| crystal | symmetry | method | result |
|---|---|---|---|
| LiCu₂BP₂O₈(OH)₂ | P2₁2₁2₁, #19 | r²SCAN+U | P 3p orbital occupancy per atom 1.1; mean energy of the filled phosphorus 3p states measured from the valence band edge -5.37 eV; O 2p orbital occupancy per atom 5.1; mean energy of the filled oxygen 2p states measured from the valence band edge -3.25 eV |
| Sr2Zn4InSi3 | P-4m2 | DFT (r2SCAN) | volume-specific absorption cross-section σ_abs/V of a small sphere in H₂O (400–700 nm) 10 μm²/μm³; volume-specific absorption cross-section σ_abs/V of a small sphere in H₂O (700–1350 nm) 6.9 μm²/μm³ |
| NiPS | Pmn2₁, #31 | DFT (r2SCAN) | unscreened plasma frequency 3.43 eV; root mean square (RMS) electron velocity on the Fermi surface 3.69 ×10⁵ m/s; product of resistivity and mean free path 17.1 ×10⁻¹⁶ Ω m²; ω_p,min 3.15 eV; ω_p,max 3.58 eV; ρλ product along the best axis 15.5 ×10⁻¹⁶ Ω m² |
| Hf4PN3 | P63/mmc | DFT (r2SCAN) | nearest-neighbour Hf–N distance 2.23 Å; nearest-neighbour Hf–P distance 2.59 Å |
| LiPbYF₆ | P-31c, #163 | DFT (r2SCAN) | calculated band gap 5.9 eV |
| Y₃AgIn₅ | P-62m, #189 | DFT (r2SCAN) | position of the reflectivity dip 580 nm; R_min at the reflectivity dip 49 % |
| Fe2V4O13 | P21/c | r²SCAN+U | mean Bader charge on iron atoms 2.04 e; mean Bader charge on vanadium atoms 2.32 e; mean Bader charge on oxygen atoms -1.03 e |
| TiVP₂ | P-3m1, #164 | DFT (r2SCAN) | ρλ figure of merit along the worst transport axis 31.8 ×10⁻¹⁶ Ω m² |
| Ba₂PdPt₃Ga₄ | P-4m2, #115 | DFT (r2SCAN) | Ba 5p orbital occupancy per atom 5.9; normalized first moment of the occupied Ba 5p projected density of states about E_F -13.31 eV; Pd 4d orbital occupancy per atom 9.4; normalized first moment of the occupied Pd 4d projected density of states about E_F -3.24 eV; Pt 5d orbital occupancy per atom 9.1; normalized first moment of the occupied Pt 5d projected density of states about E_F -3.33 eV |
| Ca₂MnSb₂ | Cmc2₁, #36 | r²SCAN+rVV10 | magnetization M 0.0 Bohr magnetons per atom |
| Ag₂Sc₂PaS₆ | C2/m, #12 | hybrid DFT (HSE06) | max. abs. magnetic moment per Pa atom (within atomic spheres) 0.88 μ_B |
| MgInGa₆ | P4/mmm, #123 | DFT (r2SCAN) | imaginary part of the dielectric constant due to interband transitions at 3 eV 5.8; imaginary part of the dielectric constant due to interband transitions at 5 eV 1.2 |